{"formula": "a-SiO2 with a surface OH coverage of 4.1 per nm²", "case": "reaction O-H* + Ru(dmpd)2 → O-Ru(dmpd)* + Hdmpd (Ru(dmpd)2 = bis(2,4-dimethylpentadienyl)ruthenium) at a full inhibitor layer of acetic acid (bound by AcOH + OH* → C2H3O2* + H2O; 3.4 per nm²), 1.45 nm² surface unit cell, gas-phase pressure of 10 Pa", "xc": "transition-state theory on HSE06-D3(BJ)//r2SCAN+rVV10", "remark": "not checked against measurements; from a constrained structure, not a true saddle; one patch of a glass that a learned potential made; the slab has a lower form; with estimated vibrations", "log10(r_net / s⁻¹) per site at 150 °C, competing reactions neglected": -14.5, "log10(r_net / s⁻¹) per site at 250 °C, competing reactions neglected": -12.0, "log10(r_net / s⁻¹) per site at 350 °C, competing reactions neglected": -10.3}
{"formula": "amorphous Si3N4 with 4.3 NH2 and 4.3 NH per 100 Å² of surface", "case": "reaction Mo(cht)(CO)3 → Mo(cht)(CO)2* + CO (Mo(cht)(CO)3 = tricarbonyl(cycloheptatriene)molybdenum) at a full inhibitor layer of acetylacetone (enol) (bound by Hacac + NH2* → C5H7O2* + NH3; 3.4 per nm²), less one molecule per cell,, 1.16 nm² surface unit cell, gas-phase pressure of 10 Pa", "xc": "transition-state theory on rev-vdW-DF2//r2SCAN+rVV10", "remark": "not checked against measurements; from a constrained structure, not a true saddle; its edge-sharing tetrahedra may be unusually reactive; one patch of a glass that a learned potential made; the separated products may be too high; the slab has a lower form; with estimated vibrations", "log10(r_net / s⁻¹) per site at 150 °C, competing reactions neglected": -31.8, "log10(r_net / s⁻¹) per site at 250 °C, competing reactions neglected": -26.1, "log10(r_net / s⁻¹) per site at 350 °C, competing reactions neglected": -22.1}
{"formula": "bare Ru(0001)", "case": "reaction [C6H6N]* + Ru(cymene)(chd) → [C6H6N]Ru(cymene)* + chd (Ru(cymene)(chd) = (1,3-cyclohexadiene)(p-cymene)ruthenium) at a full inhibitor layer of aniline (bound by aniline → C6H6N* + ½ H2; 1.9 per nm²), less one molecule per cell,, 1.57 nm² cell, gas at 10 Pa", "xc": "transition-state theory on r2SCAN+rVV10", "remark": "not checked against measurements; crowded by its periodic images; from a constrained structure, not a true saddle; the separated products may be too high; with estimated vibrations", "log10(r_net / s⁻¹) per site at 150 °C, competing reactions neglected": -10.7, "log10(r_net / s⁻¹) per site at 250 °C, competing reactions neglected": -6.1, "log10(r_net / s⁻¹) per site at 350 °C, competing reactions neglected": -3.1}
{"formula": "a-HfO2 with a surface OH coverage of 6.7 per nm²", "case": "reaction O-H* + Ru(tmm)(CO)3 → O-Ru(CO)3(tmm·H)* (Ru(tmm)(CO)3 = tricarbonyl(trimethylenemethane)ruthenium) at a full inhibitor layer of trimethoxy(propyl)silane (bound by Si(nPr)(OMe)3 + H* → SiC5H13O2* + CH4O; 2.5 per nm²), less one molecule per cell,, 1.19 nm² surface unit cell, gas-phase pressure of 10 Pa", "xc": "transition-state theory on optB88-vdW//r2SCAN+rVV10", "remark": "not checked against measurements; one patch of a glass that a learned potential made; other bonds change too; with estimated vibrations", "log10(r_net / s⁻¹) per site at 150 °C, competing reactions neglected": -7.5, "log10(r_net / s⁻¹) per site at 250 °C, competing reactions neglected": -6.4, "log10(r_net / s⁻¹) per site at 350 °C, competing reactions neglected": -6.7}